Calculated properties

Calculations on a calcium-for-gallium substitution paired with a phosphorus-for-nitrogen substitution in wurtzite GaN in P63mc, #186 (charge 0, spin 1/2, about C3v symmetry, nucleus: Ga with 4 N at 1.94 to 1.95 Å, 4.48 Å from the atom with the most spin, mean of 6 alike) with PBEsol on HSE06 geometries yield a nuclear quadrupole coupling constant (NQCC) of gallium-69 of 3.17 MHz and an atomic spin population (Voronoi partitioning) of 0.002 electrons.